DFT results

HSE06 run on wurtzite GaN [P63mc], As on N's site next to Be on Ga's site, charge 0, spin 1/2, about Cs symmetry, nucleus: Be with 3 N at 1.73 Å and 1 As at 2.28 Å, part of the defect, 2.28 Å from the atom with the most spin finished: isotropic hyperfine coupling constant for ⁹Be = 3.13 MHz, axial hyperfine constant (A∥ − a_iso)/2 of the ⁹Be nucleus = -1.57 MHz, quadrupole interaction constant eQV_zz/h for ⁹Be = 1.62 MHz, quadrupolar asymmetry parameter ηQ = 0.00, ∫(ρ↑ − ρ↓) dV over the atom's Voronoi cell = 0.077 electrons, atomic s spin population ρs (PAW sphere) = -0.002 electrons